First-principles data

1. rhombohedral SnZn4SSe4 [R3m]: r2SCAN reciprocal of the direction-averaged inverse hole effective mass 0.436 m_e
2. rhombohedral ordered ZnSi0.5Ge0.5Se3 [R3]: r2SCAN+D3(BJ) reciprocal of the direction-averaged inverse hole effective mass 0.348 m_e, maximum zone-centre vibrational frequency of the computational cell 360.7 1/cm, energy of mixing ΔE_mix (reference states: ZnGeSe3 and ZnSiSe3, both in space group R-3) 0.899 meV/atom
3. Ra3SrS4 [Cmmm]: r2SCAN (remark: doubtful) reciprocal of the direction-averaged inverse hole effective mass 0.720 m_e
4. tetragonal ordered K2Te0.5Se0.5 [P4/mmm]: PBEsol+D3(BJ)-ATM (remark: doubtful) reciprocal of the direction-averaged inverse hole effective mass 2.313 m_e
5. orthorhombic La2YC3O9F3 [Amm2]: LDA (remark: doubtful) reciprocal of the direction-averaged inverse hole effective mass 2.258 m_e
6. orthorhombic MgBe3C8 [Immm]: LDA (remark: doubtful) reciprocal of the direction-averaged inverse hole effective mass 0.936 m_e
7. tetragonal Ba2Sr2Bi2O [I4/mmm]: r2SCAN+rVV10 reciprocal of the direction-averaged inverse hole effective mass 0.258 m_e
8. orthorhombic ordered Cd0.25Hg0.5Zn0.25S0.25Te0.75 [Amm2]: TASK (remark: doubtful: the gap is so narrow that the bands may be inverted) reciprocal of the direction-averaged inverse hole effective mass 0.110 m_e
9. monoclinic Na3AgBr3I [Cm]: r2SCAN (remark: doubtful) reciprocal of the direction-averaged inverse hole effective mass 3.236 m_e
10. tetragonal CuGa3P2Se2 [P-4m2]: r2SCAN+rVV10 reciprocal of the direction-averaged inverse hole effective mass 0.314 m_e
11. triclinic Ca2Zr2PbGeO10 [P1]: LDA (remark: doubtful) reciprocal of the direction-averaged inverse hole effective mass 3.972 m_e
12. rhombohedral AlFBrI [R3m]: r2SCAN+D3(BJ) (remark: doubtful) reciprocal of the direction-averaged inverse hole effective mass 0.502 m_e